| formula | symmetry | system | functional | remark | surface energy γ [J/m2] |
|---|---|---|---|---|---|
| Fe$_{5}$Ir | Cmmm | (010) slab, 4.3 Å thick | SevenNet-l3i5 (machine-learned potential) | - | 3.23 |
| Hf$_{3}$Rh$_{2}$PdGaAl$_{2}$ | Amm2 | (010) slab, 12.4 Å thick | r²SCAN | - | 2.36 |
| Cu2SnS3 | Fdd2 | (010) surface, 5.7 Å film | r2SCAN+SOC | doubtful: it includes the strain energy of another functional's geometry | 0.50 |
| HfCrN | P4/nmm | (100) slab, 6.2 Å thick | r²SCAN | doubtful | 2.56 |
| Hg2ZnTe3 | Cc | (010) surface, 6.8 Å film | N12 | doubtful: it includes the strain energy of another functional's geometry | 0.15 |
| Sr$_{3}$Ca$_{4}$ | I4/mmm | (101) slab, 9.0 Å thick | GGA-PBEsol | - | 0.48 |
| YbAu3 | Pmmn | (001) surface, 10.4 Å film | GGA-PBEsol | - | 1.13 |
| CrSi | P4/nmm | (001) slab, 10.3 Å thick | SCAN+rVV10 | doubtful: it includes the strain energy of another functional's geometry | 3.21 |
| Mn$_{3}$Cu$_{4}$Ge$_{2}$ | P$\bar{6}$2m | (10$\bar{1}$0) slab, 17.9 Å thick | GGA-PBEsol | - | 1.51 |
| Ti3Ru | Fm-3m | (110) surface, 11.0 Å film | PET-OMat-S (machine-learned potential) | - | 1.67 |
| Mn$_{2}$Co$_{3}$Al | Cmmm | (010) slab, 5.9 Å thick | PET-OMat-S (machine-learned potential) | - | 2.63 |
| CsBr$_{3}$ | R$\bar{3}$m | (11$\bar{2}$0) slab, 12.8 Å thick | DFT-LDA | doubtful: it includes the strain energy of another functional's geometry | 0.15 |
| Ca$_{2}$Pd$_{6}$Ga | C2/m | (001) slab, 11.7 Å thick | r2SCAN+D3(BJ)-ATM | - | 1.21 |
| AgNiO2 | C2/m | (100) surface, 5.2 Å film | r²SCAN | doubtful: the cells may be in different spin or electronic states, so their differences needn't come from the stated change | 0.10 |
| Y3C2 | R-3m | (11-20) surface, 5.4 Å film | HSE | doubtful: it includes the strain energy of another functional's geometry | 1.59 |
| TaNb$_{6}$Ru$_{7}$ | C2/m | (110) slab, 8.5 Å thick | BEEF-vdW | doubtful: it includes the strain energy of another functional's geometry | 2.65 |
| AcAt3 | P63/m | (0001) surface, 9.8 Å film | sX-LDA | doubtful: it includes the strain energy of another functional's geometry | 0.33 |
| Ba3SiI2 | Fddd | (010) surface, 10.4 Å film | HISS | doubtful: it includes the strain energy of another functional's geometry | 0.28 |
| Fe3Ni4 | Immm | (010) surface, 8.8 Å film | DFT-LDA | doubtful: it includes the strain energy of another functional's geometry | 3.36 |
| HfNb$_{6}$Mo$_{2}$ | C2/m | (001) slab, 9.3 Å thick | HISS | doubtful: it includes the strain energy of another functional's geometry | 2.49 |
| Pd$_{4}$AgSn | C2/m | (100) slab, 8.4 Å thick | GGA-PBEsol | - | 1.66 |
| Cd2HgTe3 | Cc | (010) surface, 13.8 Å film | optB88-vdW | doubtful: it includes the strain energy of another functional's geometry | 0.29 |
| Pd7Ni5 | C2/m | (100) surface, 5.4 Å film | MEAM (force field) | - | 1.67 |
| Ga3N2P | C2 | (100) surface, 15.2 Å film | GGA-PBEsol | - | 0.98 |